First-principles data

Compound  Case  Theory  Remark  Result
Si(100)-(2×1):H with one H per dimer atom  etch step (*Si)2SiBr2 + HBr(g) → (*Si)SiBr3 + *SiH (HBr breaking the Si-Si back bond; once the site has reacted with 1 HBr), simulation box with 1.18 nm² in-plane area  HSE06-D3(BJ)//r2SCAN+rVV10  r2SCAN+rVV10 missed its lab check on barriers  reaction barrier measured from the adsorbed initial state 1.46 eV; energy of the transition state with respect to the infinitely separated reactants 1.22 eV; reverse activation energy 1.72 eV
Sigma 25 (710)[001] symmetric tilt CSL boundary in Mo (BCC)  -  r2SCAN meta-GGA  this method missed its lab check  grain boundary formation energy 1.770 J/m2; interfacial excess volume per unit area 0.18 Å